Calculations on LiNbO$_2$S in Cc with SevenNet-l3i5 (machine-learned potential) yield a volume of 13.9 Å³/atom. With MACE-MPA-0 (machine-learned potential), we obtain for LaRu2Ge2 in I4/mmm (+1% biaxial strain in the (110) plane) a volume of 19.6 Å³/atom.